Simulation summary

We ran PBEsol ΔSCF on r²SCAN+rVV10 geometries on a Cl atom (in Cl5Ta; bonded to Ta, and to Si of the surface) of reacted TaCl5 (inserted into a surface Si-O bond) on dried amorphous SiO2 surface with strained, exposed Si and a free OH density of 1.4 nm⁻² (surface concentration Γ = 0.69 nm⁻²) (remark: not checked against measurements; one small patch, and a learned potential made the glass; the surface is metastable, as it has a lower form; other products may be lower) and found that its Cl 2p3/2 binding energy shift relative to the average over inequivalent Cl atoms bonded to Ta in gas-phase TaCl5 is 0.11 eV.

When a Cl atom (bonded to Al of the surface) of reacted NbCl5 (split into Cl4Nb (on Al and O) and Cl (on Al)) on clean (0001)-oriented α-Al2O3 surface (surface concentration Γ = 0.73 nm⁻²) is calculated with HSE06 ΔSCF on r²SCAN+rVV10 geometries (remark: not checked against measurements; other products may be lower), the Cl 2p3/2 binding energy shift relative to the average over inequivalent Cl atoms bonded to Nb in gas-phase NbCl5 is -2.94 eV.